Simulation summary

According to DSH, the hafnium tin selenide HfSn2Se6 in P-3m1, #164 has a calculated VBM–CBM gap of 1.35 eV.
According to HSE06, the zirconium tantalum niobium boride ZrTa2NbB4 in Pmm2, #25 has a calculated VBM–CBM gap of 0.00 eV.
At the LDA level, ScGa3Al4N8 in P3m1 shows a calculated VBM–CBM gap of 2.82 eV.
According to MS2, NbCo2Cu in P4/mmm has a calculated VBM–CBM gap of 0.00 eV.